Computed values

| Compound | Symmetry | Functional | Remark | Energy relative to the F-43m structure [meV/atom] |
|---|---|---|---|---|
| SnInCu | P4/nmm | DFT (PBEsol) | doubtful | 4.72 |
| AlAuHf | P6_3/mmc | SCAN | doubtful: it includes the strain energy of another functional's geometry | 52.64 |
| HfAuIn | P4/nmm | optB86b-vdW | doubtful: it includes the strain energy of another functional's geometry | 49.81 |
| AlGaCu | P4/nmm | HSE06 hybrid DFT | doubtful: it includes the strain energy of another functional's geometry | 5.88 |